Computed values

GGA-PBE run on cadmium metastannate (space group R32), -3% biaxial strain in the (11-20) plane (remark: doubtful) finished: harmonic mean of the directional hole effective masses = 1.333 m_0, energy difference ΔE with respect to the unstrained lattice = 15.23 meV atom⁻¹
AM05 run on NbBiCa2O6 (space group Amm2), on the lattice of Sr2BiNbO6 (remark: doubtful) finished: harmonic mean of the directional hole effective masses = 2.641 m_0
MS2 run on GeTeO4 (space group Cmmm), at 15 GPa (remark: doubtful: the gap is so narrow that the bands may be inverted) finished: harmonic mean of the directional hole effective masses = 0.553 m_0
MS2 run on Al2YLaO6 (space group P4/mmm) (remark: doubtful) finished: harmonic mean of the directional hole effective masses = 0.848 m_0
rev-vdW-DF2 run on ZrHf3S8 (space group C2/m), +2% uniaxial strain along [001] finished: harmonic mean of the directional hole effective masses = 0.651 m_0, energy difference ΔE with respect to the unstrained lattice = 3.779 meV atom⁻¹, σ (uniaxial, tension positive) = 2.780 GPa
GGA-PBEsol run on GaInO3 (space group I4/mcm) finished: harmonic mean of the directional hole effective masses = 1.498 m_0
GGA-PBEsol run on Ag5Cl3I2 (space group Immm), +3% biaxial strain in the (001) plane (remark: doubtful) finished: harmonic mean of the directional hole effective masses = 0.596 m_0
GGA-PBEsol run on Ge2Y2Te5 (space group P-3m1) finished: harmonic mean of the directional hole effective masses = 0.516 m_0
LDA run on TiGeSi2O8 (space group Immm), +2% biaxial strain in the (100) plane finished: harmonic mean of the directional hole effective masses = 1.657 m_0
r²SCAN+D4 run on CsLuC2O6 (space group C2/c), +2% uniaxial strain along [100] (remark: doubtful) finished: harmonic mean of the directional hole effective masses = 2.963 m_0
GGA-PBE run on AlGaN2 (space group Cm) finished: harmonic mean of the directional hole effective masses = 0.583 m_0
PBE+D3 run on AlInO3 (space group Cc), +1.5% uniaxial strain along [010] (remark: doubtful) finished: harmonic mean of the directional hole effective masses = 8.120 m_0
GGA-PBEsol run on ZnPbSSe (space group P3m1) (remark: doubtful) finished: harmonic mean of the directional hole effective masses = 0.556 m_0
r²SCAN+rVV10 run on TaSc3O7 (space group C2221) finished: harmonic mean of the directional hole effective masses = 1.939 m_0
GGA-PBE run on Zn3Cd2Mg2O7 (space group R3m), +2.4% biaxial strain in the (0001) plane (remark: doubtful: the gap is so narrow that the bands may be inverted) finished: harmonic mean of the directional hole effective masses = 0.511 m_0
GGA-PBE run on Ga2InScS6 (space group P-3m1) finished: harmonic mean of the directional hole effective masses = 0.391 m_0
r²SCAN run on Ga2Sc8YLaN12 (space group C2/m) (remark: doubtful) finished: harmonic mean of the directional hole effective masses = 0.490 m_0
rev-vdW-DF2 run on ZrSi2O6 (space group C2) finished: harmonic mean of the directional hole effective masses = 3.841 m_0
GGA-PBE run on rock-salt MgS (space group Fm-3m) finished: harmonic mean of the directional hole effective masses = 0.496 m_0
r²SCAN run on yttrium tantalate (space group P-4m2) (remark: doubtful) finished: harmonic mean of the directional hole effective masses = 1.377 m_0
rSCAN run on Ga2AsP (space group Cm) finished: harmonic mean of the directional hole effective masses = 0.218 m_0
r²SCAN run on zirconium silicate (space group F-43m) (remark: doubtful) finished: harmonic mean of the directional hole effective masses = 2.096 m_0
PBE+D3 run on SnPbBr6 (space group R3) finished: harmonic mean of the directional hole effective masses = 1.560 m_0, G_VRH = 5.75 GPa, Young's modulus E in the Hill approximation = 15.11 GPa, C11 = 22.24 GPa, C12 = 12.32 GPa
mBJ run on NbTa3N4O4 (space group Cm), +1% biaxial strain in the (001) plane (remark: doubtful) finished: harmonic mean of the directional hole effective masses = 1.435 m_0
LDA run on Ge3Si3N8 (space group Cc) (remark: doubtful) finished: harmonic mean of the directional hole effective masses = 1.368 m_0
rSCAN run on rock-salt lithium chloride, +0.8% biaxial strain in the (110) plane finished: harmonic mean of the directional hole effective masses = 1.176 m_0, energy difference ΔE with respect to the unstrained lattice = 0.220 meV atom⁻¹, ⟨σ∥⟩ (tension positive) = 0.612 GPa
GGA-PBE run on Sc2GeSnO7 (space group Cm) (remark: doubtful) finished: harmonic mean of the directional hole effective masses = 2.308 m_0
GGA-PBE run on ScZnAlO4 (space group R3m), -0.75% biaxial strain in the (0001) plane finished: harmonic mean of the directional hole effective masses = 1.855 m_0
GLLB-SC run on ZrCdO2Br2 (space group P4mm) (remark: doubtful) finished: harmonic mean of the directional hole effective masses = 1.706 m_0
GGA-PBEsol run on GaInZn3O6 (space group R3m), at 6 GPa finished: harmonic mean of the directional hole effective masses = 0.950 m_0
r²SCAN run on titanium dioxide(B) finished: harmonic mean of the directional hole effective masses = 3.715 m_0 [experimental value: TiO2 (anatase, I41/amd): hole mass 0.8 m_e (298 K)]
GGA-PBE run on TaNbO5 (space group Pm), +2.4% biaxial strain in the (010) plane, other dimensions held (remark: doubtful) finished: harmonic mean of the directional hole effective masses = 2.190 m_0